Computed values

[GGA-PBEsol] Mn3Cd2MgTe6 [P4/mmm]: magnetic moment = 1.16 μB per atom
[GGA-PBE] RuNiCu2 [Cm], -1% biaxial strain in the (100) plane: magnetic moment = 0.12 μB per atom
[r²SCAN] PaNdBa2O6 [Fm-3m]: magnetic moment = 0.30 μB per atom
[r²SCAN] MnFe2Pd4Ni5 [Pmm2], -2% biaxial strain in the (001) plane: magnetic moment = 1.25 μB per atom
[vdW-DF] VWS2Se2 [P-6m2]: magnetic moment = 0.11 μB per atom
[GGA-PBEsol] Co7Mo4Nb2 [R3m]: magnetic moment = 0.07 μB per atom
[PBE+U] VK3O3 [P2_13]: magnetic moment = 0.00 μB per atom
[DFT-LDA] FeSc2NaO6 [R-3], lattice parameters set to NaLa2FeO6 values: magnetic moment = 0.30 μB per atom
[PBEsol+U] BiMn2Cl [P3m1], under 6 GPa pressure: magnetic moment = 0.00 μB per atom
[DFT-LDA] Mn2Ge2Se3Te [Pm], uniaxially strained by -2.4% along [100]: magnetic moment = 1.17 μB per atom
[GGA-PBEsol] cubic Ti2MnO4, uniaxially strained by +1.5% along [110]: magnetic moment = 0.53 μB per atom
[DFT-LDA] Al2FeLa3O9 [Cmmm], +4.5% equibiaxial strain in (001), other strain components zero: magnetic moment = 0.28 μB per atom